Relaxed structures from a DFT study of C on Al's site next to Ga on Al's site in Al2O3 (R-3c)

They can include metastable forms, forms that only their symmetry keeps from distorting, and reference structures, such as a clean host or a free molecule. Many lattices were held, and may come from another functional. Learned potentials proposed many of the starting structures, and made any amorphous part.

A supercell with the defect (30 Al, 1 C, 1 Ga and 48 O atoms, charge +3, net moment 2 μB), relaxed in r2SCAN:
80
Lattice="4.7596 8.2438 0 9.5191 0 0 4.7596 -2.7479 -8.6642" pbc="T T T"
Al 9.547 -0.004 -8.454
Al 14.21 0.061 -8.479
Al 11.848 4.042 -8.452
Al 16.659 4.131 -8.43
O 5.56 -1.432 -7.798
O 7.874 -0.144 -7.752
O 12.749 5.51 -7.812
O 12.596 -0.117 -7.582
O 14.967 1.436 -7.551
O 10.236 1.503 -7.581
O 12.824 2.731 -7.581
O 8.119 2.828 -7.585
O 15.033 3.954 -7.563
O 17.334 5.615 -7.563
O 10.391 -1.381 -7.543
O 10.278 4.063 -7.528
Ga 7.215 1.342 -6.868
Al 14.296 5.422 -6.789
Al 9.448 5.516 -6.775
Al 11.887 1.372 -6.748
Al 11.864 -1.355 -6.251
Al 9.547 2.769 -6.251
Al 14.28 2.709 -6.239
O 11.255 5.732 -5.484
O 4.056 -1.51 -5.427
C 7.142 -1.383 -5.442
O 8.439 -1.382 -5.425
O 6.484 -0.273 -5.4
O 11.137 0.117 -5.41
O 13.363 1.339 -5.409
O 8.59 1.385 -5.389
O 6.408 2.575 -5.375
O 11.192 2.658 -5.414
O 8.846 4.287 -5.395
O 13.558 4.267 -5.43
O 15.66 5.528 -5.399
Al 7.131 4.123 -4.588
Al 4.692 -0.036 -4.528
Al 9.523 0.076 -4.524
Al 11.963 4.081 -4.535
Al 11.901 1.375 -4.092
Al 7.192 1.461 -4.018
Al 14.317 5.413 -4.006
Al 9.415 5.501 -3.999
O 3.289 -0.017 -3.256
O 5.516 1.211 -3.304
O 12.643 2.861 -3.261
O 10.471 4.177 -3.314
O 12.648 5.395 -3.252
O 14.949 6.984 -3.303
O 8.042 0.028 -3.233
O 10.246 1.277 -3.246
O 7.914 2.908 -3.231
O 5.703 4.067 -3.244
O 7.802 5.408 -3.235
O 10.232 6.947 -3.232
Al 4.766 2.703 -2.418
Al 9.576 2.795 -2.437
Al 7.077 6.899 -2.423
Al 11.901 6.87 -2.365
Al 4.771 -0.005 -1.923
Al 9.502 0.006 -1.916
Al 7.132 4.119 -1.908
Al 11.924 4.132 -1.911
O 1.635 -0.12 -1.121
O 6.401 -0.121 -1.07
O 4.049 1.478 -1.147
O 8.785 1.48 -1.054
O 6.228 2.725 -1.087
O 10.96 2.772 -1.133
O 4.05 4.014 -1.101
O 8.797 4.04 -1.1
O 6.387 5.612 -1.091
O 11.182 5.599 -1.067
O 8.602 6.882 -1.06
O 13.358 6.883 -1.079
Al 2.394 1.388 -0.295
Al 7.11 1.362 -0.215
Al 4.744 5.492 -0.249
Al 9.533 5.499 -0.22

A supercell with the defect (30 Al, 1 C, 1 Ga and 48 O atoms, charge +3, net moment 2 μB), relaxed in HSE06:
80
Lattice="4.7596 8.2438 0 9.5191 0 0 4.7596 -2.7479 -8.6642" pbc="T T T"
Al 14.189 0.079 -8.491
Al 11.839 4.021 -8.456
Al 9.533 -0.002 -8.447
Al 16.661 4.129 -8.434
O 5.547 -1.431 -7.793
O 12.763 5.483 -7.811
O 7.876 -0.162 -7.744
O 12.592 -0.116 -7.58
O 14.97 1.43 -7.554
O 10.236 1.505 -7.583
O 12.825 2.725 -7.582
O 8.119 2.823 -7.589
O 15.04 3.949 -7.563
O 17.335 5.614 -7.563
O 10.393 -1.386 -7.543
O 10.278 4.066 -7.524
Ga 7.225 1.324 -6.897
Al 14.33 5.412 -6.774
Al 9.428 5.491 -6.755
Al 11.885 1.373 -6.747
Al 11.866 -1.349 -6.253
Al 9.546 2.759 -6.251
Al 14.286 2.698 -6.239
O 11.267 5.732 -5.502
O 4.059 -1.515 -5.427
C 7.15 -1.387 -5.443
O 8.441 -1.39 -5.415
O 6.491 -0.286 -5.398
O 11.136 0.116 -5.408
O 13.364 1.333 -5.409
O 8.589 1.381 -5.394
O 6.411 2.571 -5.379
O 11.193 2.657 -5.415
O 8.843 4.281 -5.391
O 13.565 4.264 -5.433
O 15.666 5.53 -5.397
Al 7.127 4.116 -4.587
Al 4.694 -0.04 -4.524
Al 9.52 0.077 -4.521
Al 11.966 4.079 -4.538
Al 11.902 1.374 -4.092
Al 7.191 1.46 -4.025
Al 14.316 5.417 -3.999
Al 9.41 5.498 -3.985
O 3.289 -0.018 -3.254
O 5.516 1.209 -3.305
O 12.642 2.86 -3.264
O 10.471 4.176 -3.316
O 12.645 5.396 -3.256
O 14.948 6.988 -3.297
O 8.042 0.032 -3.233
O 10.247 1.278 -3.245
O 7.912 2.911 -3.236
O 5.703 4.068 -3.249
O 7.797 5.411 -3.232
O 10.23 6.946 -3.231
Al 4.767 2.707 -2.417
Al 9.571 2.792 -2.441
Al 7.075 6.906 -2.42
Al 11.902 6.874 -2.369
Al 4.771 -0.008 -1.922
Al 9.498 0.017 -1.908
Al 7.128 4.119 -1.91
Al 11.926 4.137 -1.914
O 1.633 -0.106 -1.106
O 6.402 -0.121 -1.071
O 4.052 1.475 -1.149
O 6.224 2.728 -1.087
O 10.956 2.779 -1.135
O 4.053 4.015 -1.116
O 8.792 4.05 -1.105
O 6.381 5.615 -1.094
O 11.18 5.602 -1.07
O 13.357 6.886 -1.08
O 8.79 1.489 -1.045
O 8.594 6.898 -1.039
Al 2.406 1.418 -0.316
Al 4.735 5.485 -0.259
Al 7.111 1.365 -0.223
Al 9.531 5.507 -0.222

A supercell with the defect (30 Al, 1 C, 1 Ga and 48 O atoms, charge +3, net moment 2 μB), relaxed in PBEsol:
80
Lattice="4.7596 8.2438 0 9.5191 0 0 4.7596 -2.7479 -8.6642" pbc="T T T"
Al 9.583 -0.006 -8.458
Al 14.237 0.029 -8.463
Al 11.865 4.067 -8.451
Al 16.653 4.138 -8.425
O 5.601 -1.426 -7.771
O 7.887 -0.089 -7.781
O 12.724 5.544 -7.788
O 12.601 -0.121 -7.585
O 10.24 1.505 -7.58
O 12.828 2.738 -7.579
O 8.12 2.838 -7.575
O 15.025 3.959 -7.562
O 17.34 5.621 -7.567
O 10.393 -1.379 -7.54
O 14.969 1.441 -7.547
O 10.282 4.057 -7.532
Ga 7.203 1.377 -6.857
Al 14.263 5.433 -6.797
Al 9.477 5.545 -6.797
Al 11.893 1.371 -6.749
Al 11.868 -1.363 -6.249
Al 14.273 2.72 -6.238
Al 9.551 2.777 -6.243
O 4.052 -1.508 -5.425
C 7.132 -1.382 -5.436
O 8.436 -1.379 -5.445
O 6.482 -0.264 -5.397
O 11.139 0.117 -5.415
O 13.361 1.343 -5.41
O 8.585 1.386 -5.396
O 6.404 2.577 -5.374
O 11.194 2.657 -5.411
O 8.853 4.294 -5.4
O 13.553 4.268 -5.424
O 15.653 5.524 -5.402
O 11.241 5.732 -5.446
Al 7.138 4.129 -4.597
Al 4.691 -0.036 -4.534
Al 9.523 0.069 -4.533
Al 11.957 4.084 -4.534
Al 11.898 1.373 -4.088
Al 7.191 1.455 -4.019
Al 14.317 5.41 -4.007
Al 9.421 5.501 -4.008
O 3.291 -0.015 -3.256
O 5.515 1.207 -3.306
O 10.243 1.274 -3.251
O 12.639 2.861 -3.254
O 10.471 4.172 -3.306
O 14.947 6.983 -3.308
O 8.041 0.02 -3.242
O 7.91 2.913 -3.241
O 5.695 4.061 -3.235
O 7.798 5.401 -3.244
O 12.651 5.392 -3.243
O 10.234 6.949 -3.231
Al 4.764 2.686 -2.427
Al 9.565 2.786 -2.43
Al 7.081 6.893 -2.428
Al 11.9 6.869 -2.365
Al 4.762 -0.013 -1.916
Al 9.504 0.008 -1.918
Al 7.136 4.12 -1.907
Al 11.908 4.127 -1.911
O 1.639 -0.132 -1.131
O 6.399 -0.122 -1.07
O 4.048 1.481 -1.138
O 8.774 1.491 -1.088
O 6.228 2.724 -1.092
O 10.963 2.764 -1.124
O 4.037 4.017 -1.078
O 8.799 4.032 -1.097
O 6.387 5.608 -1.091
O 11.185 5.599 -1.062
O 8.599 6.859 -1.086
O 13.356 6.887 -1.077
Al 2.374 1.361 -0.271
Al 7.127 1.359 -0.227
Al 4.756 5.514 -0.233
Al 9.532 5.493 -0.228

A supercell with the defect (30 Al, 1 C, 1 Ga and 48 O atoms, charge +3, net moment 2 μB), relaxed in RPBE:
80
Lattice="4.7596 8.2438 0 9.5191 0 0 4.7596 -2.7479 -8.6642" pbc="T T T"
Al 9.585 -0.006 -8.459
Al 14.233 0.029 -8.465
Al 11.863 4.064 -8.451
Al 16.653 4.139 -8.426
O 5.6 -1.424 -7.767
O 7.893 -0.101 -7.778
O 12.726 5.54 -7.786
O 12.602 -0.117 -7.585
O 10.242 1.501 -7.579
O 12.822 2.738 -7.578
O 8.119 2.844 -7.575
O 15.028 3.962 -7.561
O 17.342 5.617 -7.566
O 10.389 -1.38 -7.539
O 14.963 1.436 -7.548
O 10.286 4.063 -7.529
Ga 7.202 1.372 -6.857
Al 14.267 5.433 -6.793
Al 9.477 5.544 -6.794
Al 11.892 1.371 -6.749
Al 11.869 -1.362 -6.249
Al 14.271 2.721 -6.237
Al 9.551 2.778 -6.242
O 8.441 -1.378 -5.455
O 11.243 5.726 -5.458
O 4.051 -1.505 -5.426
C 7.133 -1.384 -5.444
O 6.478 -0.265 -5.408
O 11.136 0.113 -5.414
O 13.365 1.343 -5.41
O 8.593 1.389 -5.39
O 6.399 2.584 -5.37
O 11.192 2.661 -5.411
O 8.85 4.291 -5.398
O 13.551 4.266 -5.425
O 15.658 5.525 -5.401
Al 7.138 4.13 -4.597
Al 4.691 -0.035 -4.533
Al 9.524 0.069 -4.531
Al 11.956 4.084 -4.534
Al 11.898 1.373 -4.089
Al 7.193 1.458 -4.017
Al 14.318 5.409 -4.006
Al 9.419 5.501 -4.007
O 3.287 -0.016 -3.257
O 5.518 1.209 -3.307
O 12.642 2.858 -3.254
O 10.468 4.173 -3.307
O 14.948 6.98 -3.309
O 8.037 0.021 -3.242
O 10.246 1.278 -3.249
O 7.914 2.911 -3.239
O 5.691 4.061 -3.234
O 7.799 5.406 -3.243
O 12.653 5.396 -3.243
O 10.236 6.944 -3.231
Al 4.765 2.684 -2.427
Al 9.566 2.787 -2.43
Al 7.079 6.894 -2.427
Al 11.9 6.869 -2.365
Al 4.763 -0.014 -1.917
Al 9.503 0.009 -1.917
Al 7.136 4.12 -1.907
Al 11.91 4.128 -1.91
O 1.636 -0.128 -1.13
O 6.397 -0.119 -1.07
O 4.045 1.476 -1.141
O 8.771 1.487 -1.086
O 6.232 2.723 -1.092
O 10.967 2.765 -1.124
O 4.035 4.02 -1.077
O 8.797 4.036 -1.098
O 6.384 5.605 -1.091
O 11.183 5.595 -1.061
O 8.604 6.86 -1.083
O 13.36 6.887 -1.077
Al 2.375 1.362 -0.275
Al 7.126 1.358 -0.225
Al 4.755 5.514 -0.233
Al 9.531 5.492 -0.225
